First-principles data

Task: estimate the DFT (PBE) result for Ta2CAl (R-3m).
Answer: mean density of states in a window of roughly ±0.2 eV centred on EF 0.648 states/eV per atom and ⟨vF⟩ 4.090 10⁵ m/s

Task: estimate the r2SCAN meta-GGA result for hcp Co (P63/mmc).
Answer: mean density of states in a window of roughly ±0.2 eV centred on EF 0.803 states/eV per atom, ⟨vF⟩ 3.934 10⁵ m/s, spin polarization near the Fermi level -69.40 % and largest local spin magnetic moment μ_spin 1.806 μB
Measurements on it find an ordered moment of 1.72 μB (for Co, 0 K, neutron diffraction).